First-principles data

bare Pnma-NiSi(010) (shortest cell edge along b), surface Ni atom (bonded to 5 Si, and to Zr of the adsorbate; 1.3 Å below the adsorbate-free surface's top heavy atom) beside intact adsorbed ZrCl4, coverage 0.89 per nm² by r2SCAN ΔSCF on r2SCAN+rVV10 geometries (remark: its lab check passed, but had no case like this; the thin slab distorts; the surface is metastable, as it has a lower form; a bond of the surface opens) => binding energy offset of the nickel 2p3/2 photoemission peak from the substrate's own peak -0.47 eV, Ni 2p3/2 BE shift from the substrate line (initial-state part only) -0.35 eV, ΔBE_final(Ni 2p3/2) vs. substrate peak -0.12 eV